{"formula": "Rb2ZrCl2I4", "sg": "C2/m", "case": "Nb_Zr center, 1/4 substitution", "xc": "HSE06", "calculated widest gap near the Fermi level [eV]": 1.871, "calculated gap between filled and empty levels [eV]": 1.871, "net spin moment of the cell [μB]": 1, "largest spin moment on one atom [μB]": 0.705}
{"formula": "In2GaAl2N5 (indium gallium aluminum nitride)", "sg": "I-4m2", "case": "Al_Ga[0] center, calculated in a cell of 50 atoms", "xc": "r²SCAN", "mean outward shift of the defect site's first shell of neighbours [Å]": -0.052, "largest shift of a host atom [Å]": 0.052}